Simulation summary

crystal & symmetry & theory & result \\
\hline
KBeScSe3 & Cmcm & DFT-r2SCAN & shortest Be–Se bond length 2.22 Å; shortest Sc–Se bond length 2.69 Å; shortest K–Se bond length 3.33 Å \\
TlCr2OsO8 & Cmmm & r2SCAN+U & shortest Os–O bond length 1.88 Å; shortest Cr–O bond length 1.93 Å; shortest Tl–O bond length 2.08 Å \\
Tl2CuPdF6 & I4/mmm & r2SCAN+U & shortest Cu–F bond length 1.93 Å; shortest Pd–F bond length 2.15 Å; shortest Tl–F bond length 2.91 Å \\
Hf2CuP & P21/m & DFT-r2SCAN & shortest Cu–P bond length 2.32 Å; shortest Hf–P bond length 2.67 Å \\
SrCaRh2Ge2 & P4mm & DFT-r2SCAN & shortest Rh–Ge bond length 2.49 Å; shortest Ca–Rh bond length 3.05 Å; shortest Sr–Ge bond length 3.19 Å \\
Li4BeF6 & Cc & DFT-r2SCAN & shortest Be–F bond length 1.53 Å; shortest Li–F bond length 1.84 Å \\
SrIr2In5 & Immm & DFT-r2SCAN & shortest Ir–In bond length 2.60 Å; shortest Sr–In bond length 3.62 Å \\
HfMnCo & Imma & DFT-r2SCAN & first-neighbor distance r(Co–Co) 2.48 Å; shortest Mn–Co bond length 2.48 Å; shortest Hf–Co bond length 2.83 Å \\
RhCuZn4 & Cmcm & DFT-r2SCAN & first-neighbor distance r(Zn–Zn) 2.57 Å; shortest Rh–Zn bond length 2.59 Å; shortest Cu–Zn bond length 2.60 Å \\
FeHC5O4 & C2/m & DFT-r2SCAN & shortest H–C bond length 1.08 Å; shortest C–O bond length 1.26 Å; first-neighbor distance r(C–C) 1.39 Å; shortest Fe–O bond length 2.00 Å \\
Fe3Rh2 & C2/m & DFT-r2SCAN & first-neighbor distance r(Fe–Fe) 2.53 Å; shortest Fe–Rh bond length 2.54 Å \\
Sr2AgAuO4 & C2/m & DFT-r2SCAN & shortest Au–O bond length 2.03 Å; shortest Ag–O bond length 2.09 Å; shortest Sr–O bond length 2.52 Å \\
CaAl11 & I41/amd & DFT-r2SCAN & first-neighbor distance r(Al–Al) 2.69 Å; shortest Ca–Al bond length 3.44 Å \\
K3Cu2MnCl9 & P-3m1 & r2SCAN+U & shortest Cu–Cl bond length 2.41 Å; shortest Mn–Cl bond length 2.46 Å; shortest K–Cl bond length 3.41 Å \\
Li3SmBi2S6 & C2/m & DFT-r2SCAN & shortest Li–S bond length 2.66 Å; shortest Bi–S bond length 2.80 Å; shortest Sm–S bond length 2.81 Å \\
YCoNiB2 & I-4m2 & DFT-r2SCAN & shortest Co–B bond length 2.01 Å; shortest Ni–B bond length 2.01 Å; shortest Y–B bond length 2.83 Å \\
K2MoAs2O9 & P21/c & DFT-r2SCAN & shortest As–O bond length 1.63 Å; shortest Mo–O bond length 1.71 Å; shortest K–O bond length 2.61 Å \\
TiP2S6 & Fdd2 & r2SCAN+rVV10 & shortest P–S bond length 2.01 Å; shortest Ti–S bond length 2.44 Å \\
FrK4Cl5 & Immm & r2SCAN+rVV10 & shortest K–Cl bond length 3.07 Å; shortest Fr–Cl bond length 3.26 Å \\
RhIrZnSn & F-43m & DFT-r2SCAN & shortest Ir–Zn bond length 2.70 Å; shortest Rh–Sn bond length 2.70 Å; shortest Rh–Zn bond length 2.70 Å \\
Au2ZrTe3 & C2/m & r2SCAN+rVV10 & shortest Au–Te bond length 2.66 Å; shortest Zr–Te bond length 2.90 Å \\
TiNb6Mo5 & Cmmm & DFT-r2SCAN & shortest Nb–Mo bond length 2.76 Å; shortest Ti–Nb bond length 2.81 Å \\
K3Ac2NpSe6 & C2/m & r2SCAN+rVV10 & shortest Np–Se bond length 2.99 Å; shortest Ac–Se bond length 3.11 Å; shortest K–Se bond length 3.31 Å \\
ScHfZnGa & P4mm & DFT-r2SCAN & shortest Hf–Zn bond length 2.85 Å; shortest Sc–Zn bond length 2.85 Å; shortest Sc–Ga bond length 2.87 Å \\
CsHo2Ag3Te5 & Cmcm & r2SCAN+rVV10 & shortest Ag–Te bond length 2.75 Å; shortest Ho–Te bond length 3.05 Å; shortest Cs–Te bond length 3.77 Å \\
ScCrF5 & P21/c & r2SCAN+U & shortest Cr–F bond length 1.95 Å; shortest Sc–F bond length 1.98 Å \\
Cs5Sb2Br2 & Cmce & r2SCAN+rVV10 & first-neighbor distance r(Sb–Sb) 2.78 Å; shortest Cs–Br bond length 3.63 Å \\
Mg30ZnNiO32 & P4/mmm & r2SCAN+U & shortest Mg–O bond length 2.08 Å; shortest Ni–O bond length 2.09 Å; shortest Zn–O bond length 2.12 Å \\
CaAu10Zn2 & Fmmm & DFT-r2SCAN & shortest Au–Zn bond length 2.66 Å; first-neighbor distance r(Au–Au) 2.74 Å; shortest Ca–Au bond length 3.15 Å \\
Th2N2Po & I4/mmm & DFT-r2SCAN & shortest Th–N bond length 2.35 Å; shortest Th–Po bond length 3.67 Å \\
Tl3Np2VSe6 & C2/m & r2SCAN+rVV10 & shortest V–Se bond length 2.70 Å; shortest Np–Se bond length 2.87 Å; shortest Tl–Se bond length 3.25 Å \\
CaLa8Y2 & C2/m & DFT-r2SCAN & first-neighbor distance r(La–La) 3.60 Å; shortest La–Y bond length 3.64 Å; shortest Ca–La bond length 3.79 Å \\